| Crystal | Space group | System | Theory | Remark | Result |
|---|---|---|---|---|---|
| B20 nickel monosilicide(001) surface | P2_13, #198 | film thickness 4.5 Å | DFT (PBE) | - | mean distance to the nearest neighbour 2.299 Å; distance between the film's outermost nuclei 2.853 Å; shortest distance between two atoms 2.282 Å |
| Ga2AlAs3(010) surface | Cm, #8 | film thickness 18.1 Å | PBE+D3(BJ) | doubtful: it includes the strain energy of another functional's geometry | surface energy 0.96 J/m² |
| SnPtSe3S | - | nanosheet | DFT (PBEsol) | - | ionization potential 5.44 eV |
| LiMg3Ag4 | Im-3m, #229 | Mn-on-Li substitution (Mn_Li), 1 out of 4 | DFT (PBE) | - | lattice constant a 6.608 Å; mean distance from the doped site to its 8 nearest neighbours 2.855 Å; change in volume per atom -0.068 % |
| MgCd2O3 | Cm, #8 | - | HSE06 hybrid DFT | - | computed band gap 1.62 eV |
| RbF (rubidium fluoride) | P6_3/mmc, #194 | neutral F vacancy (V_F), 32-atom simulation cell | DFT (PBE) | - | mean outward shift of the defect site's first shell of neighbours 0.111 Å; largest shift of a host atom 0.115 Å |
| CrZn2Te3 | Imm2, #44 | - | DFT (PBE) | - | volume 29.9 Å³ per atom |
| TiNbGe2Si2 | C2 | (100) surface, 6.5 Å film | DFT (PBEsol) | doubtful: it includes the strain energy of another functional's geometry | surface energy 1.93 J/m² |